We ran r2SCAN on tetragonal HfZr$_5$Si$_4$ (space group P4/m, tetragonal) and found that its heat of formation is -0.9 eV atom⁻¹.

When orthorhombic In$_{12}$OsV$_3$O$_{28}$ (space group Imm2, orthorhombic) is calculated with r2SCAN, the magnetic moment is 0.0 Bohr magnetons per atom.

When orthorhombic Ac$_3$AlS$_6$ (space group Cmc2$_1$, orthorhombic) is calculated with r2SCAN+rVV10, the theoretical density is 5.30 g cm⁻³, the energy relative to the most stable decomposition products is 23 meV per atom and the cohesive energy (E$_{coh}$) is 5.62 eV atom⁻¹.

We ran G0W0 from r2SCAN on monoclinic Be$_2$Pb$_2$AsP$_3$ (space group C2, monoclinic) (start: r²SCAN) and found that its lowest direct r2SCAN+G0W0 bandgap is 0.79 eV and its minimum direct gap minus fundamental gap from G0W0 on top of r2SCAN is 0.17 eV.

We ran r2SCAN on orthorhombic SrCaTi$_2$O$_6$ (space group Cmcm, orthorhombic) and found that its atomic volume is 12 Å3/atom.

When DyFe₂Al (space group P3̄m1) is calculated with r2SCAN (remark: 4f moments left out), the max. atomic moment is 2.68 μB, the saturation magnetization is 0.75 T, the modulus of the electron spin polarization P(E$_F$) is 19 % and the energetic preference for ferromagnetism over the lowest-lying alternative ordering is 13 meV per magnetic atom.

We ran HSE06 on rhombohedral Mg$_5$Se$_4$S (space group R$\bar{3}$m, rhombohedral) and found that its theoretical E$_g$^dir is 3.54 eV and its theoretical SOC-corrected band gap is 2.59 eV.

When the (301) surface of Fe4Ni5 (space group I4/mmm) is calculated with the study of adsorption in BEEF-vdW (on RPBE's structures), the BEEF-vdW error estimate for E$_{ads}$(H) is 0.08 eV, the BEEF-vdW error estimate for E$_{ads}$(S) is 0.13 eV and the σ$_{BEEF}$-vdW(ΔE$_{ads}$(H) − ΔE$_{ads}$(S)) is 0.12 eV.